First-principles data

Q: What does DFT-HSE06 give for Oᵢ in indium antimonide?
A: The r_min(O–Sb), charge state q = 0 is 1.92 Å.